B3LYP-D4/C-PCM with no outer waters run on [In(C₆H₁₈N₄)(H₂O)₂]3+ in water, distorted octahedral, singlet, ligand bound by 4 amine N; ligand, in any protonation state: triethylenetetramine finished: minimum bond length between In and the ligand's amino N = 2.247 angstrom, d_max(In–N_amine) = 2.304 angstrom, distance between indium and the coordinated water oxygen = 2.287 angstrom